Calculations on TiFeC in P-62m with r2SCAN yield a N(E_F) of 0.44 per eV per atom.